First-principles data

Within DFT (r2SCAN), La2Ga3Sn3 (No. 47) is found to have a compression modulus of 59 GPa. Ba2Pt4ZnGa3 (P-4m2) was studied in DFT (r2SCAN), where its compression modulus equals 93 GPa. Within DFT (r2SCAN), InAlO3 (P63/mmc) is found to have a compression modulus of 208 GPa. Within DFT (r2SCAN), Zr3Ir2PdZnIn2 (No. 38) is found to have a compression modulus of 147 GPa. CaMgPtSn (Cmc21) was studied in DFT (r2SCAN), where its compression modulus equals 69 GPa. AgHg2InTe4 (I-42m) was studied in r2SCAN+rVV10, where its compression modulus equals 44 GPa. Zr3Ir7Si4 (C2/m) was studied in DFT (r2SCAN), where its compression modulus equals 249 GPa. ScWIr6 (No. 123) was studied in DFT (r2SCAN), where its compression modulus equals 317 GPa. Within DFT (r2SCAN), MnAl (No. 62) is found to have a compression modulus of 101 GPa. Within DFT (r2SCAN), Mn2Ni9Sn (P4/mmm) is found to have a compression modulus of 184 GPa. Within r2SCAN+rVV10, NbMoSe4 (P-6m2) is found to have a compression modulus of 48 GPa. Within DFT (r2SCAN), Sc2CuGa3 (No. 25) is found to have a compression modulus of 96 GPa. Rh2Zn3 (No. 83) was studied in DFT (r2SCAN), where its compression modulus equals 168 GPa. Ba2RuO5 (No. 107) was studied in DFT (r2SCAN), where its compression modulus equals 55 GPa. Within DFT (r2SCAN), zircon-type ZrSiO4 is found to have a compression modulus of 226 GPa. When it is measured, the bulk modulus is 223.9 GPa (zircon, 298 K, adiabatic). Pd2ScF8 (No. 12) was studied in DFT (r2SCAN), where its compression modulus equals 49 GPa.